Simulation summary

tetragonal Y₄BiTe₃ [I4/mmm, No. 139], (100) face, t_film = 12.2 Å by HSE12s (remark: doubtful: it includes the strain energy of another functional's geometry) => surface formation energy 0.38 J m-2
hexagonal V₄C₂PS [P-6m2, No. 187], (11-20) face, t_film = 6.1 Å by HSE06 (remark: doubtful: it includes the strain energy of another functional's geometry) => surface formation energy 2.19 J m-2
CsCl-type GdCu, (110) face, t_film = 12.2 Å by HSEsol (remark: doubtful: it includes the strain energy of another functional's geometry) => surface formation energy 1.10 J m-2
Ir4CuGa3 [I4/mmm], (100) surface, 4.2 Å film by PET-OMat-S (machine-learned potential) => surface formation energy 1.69 J m-2
rhombohedral Ca₄PdAu₂Ag [R-3m, No. 166], (11-20) face, t_film = 10.1 Å by HSE06 (remark: doubtful: it includes the strain energy of another functional's geometry) => surface formation energy 0.58 J m-2
monoclinic SrCO₃ [P2₁/m, No. 11], (010) face, t_film = 7.6 Å by HSE06 => surface formation energy 0.70 J m-2
trigonal Ti₃Pd₄In₂ [P-3m1, No. 164], (10-10) face, t_film = 7.7 Å by HSE06 (remark: doubtful: it includes the strain energy of another functional's geometry) => surface formation energy 1.55 J m-2
FeCo3Pd2 [P-3m1], (10-10) surface, 9.0 Å film by PET-OMat-S (machine-learned potential) => surface formation energy 1.75 J m-2
hexagonal GdAuSn [P6₃mc, No. 186], (10-10) face, t_film = 4.0 Å by MACE-MPA-0 (machine-learned potential) => surface formation energy 1.02 J m-2
monoclinic Ba₃In₂Ge₄ [C2/m, No. 12], (110) face, t_film = 8.4 Å by PBEsol => surface formation energy 0.65 J m-2
orthorhombic BaCaSn [Pnma, No. 62], (001) face, t_film = 4.8 Å by PBEsol+D3(BJ) (remark: doubtful: it includes the strain energy of another functional's geometry) => surface formation energy 0.80 J m-2
Ba2Y2O5 [C2/m], (010) surface, 4.3 Å film by PBEsol => surface formation energy 0.52 J m-2
cubic SrPtIn [P2₁3, No. 198], (001) face, t_film = 7.0 Å by HSE06 (remark: doubtful: it includes the strain energy of another functional's geometry) => surface formation energy 0.74 J m-2
hexagonal Ag₂V₃S₆Se [P-62m, No. 189], (10-10) face, t_film = 14.1 Å by MS-PBEl (remark: doubtful: it includes the strain energy of another functional's geometry) => surface formation energy 0.81 J m-2
rhombohedral Cd₂Hg₂STe₃ [R3m, No. 160], (11-20) face, t_film = 6.7 Å by HSEsol (remark: doubtful: it includes the strain energy of another functional's geometry) => surface formation energy 0.23 J m-2
monoclinic Cs₂WO₂F₄ [C2/m, No. 12], (010) face, t_film = 12.3 Å by MACE-MPA-0+D3(BJ) (machine-learned potential) => surface formation energy 0.41 J m-2
cubic TiPdZnAl [F-43m, No. 216], (110) face, t_film = 4.4 Å by optB86b-vdW (remark: doubtful: it includes the strain energy of another functional's geometry) => surface formation energy 1.63 J m-2
rhombohedral PdAu₂ [R-3m, No. 166], (11-20) face, t_film = 5.7 Å by EAM (force field) => surface formation energy 1.29 J m-2
cubic Cs₂LuAgF₆ [Fm-3m, No. 225], (110) face, t_film = 6.4 Å by PBEsol => surface formation energy 0.27 J m-2
tetragonal Ta₅W₃ [P4/mmm, No. 123], (110) face, t_film = 9.1 Å by optB88-vdW (remark: doubtful: it includes the strain energy of another functional's geometry) => surface formation energy 2.94 J m-2
tetragonal Nb₄GaGe [P4/mcc, No. 124], (101) face, t_film = 4.0 Å by PET-OMAD-S (machine-learned potential) => surface formation energy 2.09 J m-2
Zr5Se4 [I4/m], (001) surface, 5.4 Å film by HSE06 (remark: doubtful: it includes the strain energy of another functional's geometry) => surface formation energy 1.18 J m-2
orthorhombic NiGe, (010) face, t_film = 3.4 Å by MACE-MPA-0 (machine-learned potential) => surface formation energy 1.10 J m-2
Ta2WC3 [I4/mmm], (001) surface, 13.2 Å film by PET-OMAD-S (machine-learned potential) => surface formation energy 1.39 J m-2
orthorhombic AgInSe₂, (010) face, t_film = 12.8 Å by MACE-MPA-0 (machine-learned potential) => surface formation energy 0.26 J m-2
CaPd4Sn2 [I4/mcm], (101) surface, 11.6 Å film by PBEsol => surface formation energy 1.27 J m-2
monoclinic BaSnNb₂O₈ [C2/m, No. 12], (110) face, t_film = 10.0 Å by HSE06 => surface formation energy 0.72 J m-2
orthorhombic MnCo₃B₂ [Fmm2, No. 42], (110) face, t_film = 7.2 Å by HSE06 (remark: doubtful: it includes the strain energy of another functional's geometry) => surface formation energy 2.01 J m-2
rhombohedral WTi₂VC₄ [R3m, No. 160], (11-20) face, t_film = 6.0 Å by PBEsol => surface formation energy 3.42 J m-2
BaAg2SiSe2Te2 [C2], (100) surface, 14.7 Å film by r²SCAN => surface formation energy 0.23 J m-2
hexagonal WNi₃ [P6₃/mmc, No. 194], (0001) face, t_film = 6.3 Å by MEAM (force field) => surface formation energy 1.79 J m-2
orthorhombic WPd₃ [Pmmn, No. 59], (100) face, t_film = 4.5 Å by SevenNet-0 (machine-learned potential) => surface formation energy 1.98 J m-2